## P monomer on bare ZrN(100)
r2SCAN+rVV10 results
remark: the program warned about an electronic state
d_min(adatom–Zr) at the saddle point of the lowest-energy hopping path: 2.61 Å
vertical distance above the clean surface's outermost atom at the saddle of the minimum-barrier hop: 2.15 Å
atoms-in-molecules (AIM) charge at the saddle point of the minimum-barrier hop: -1.03 e
unsigned Hirshfeld spin moment of the adatom in the transition state for the easiest hop: 0.62 μB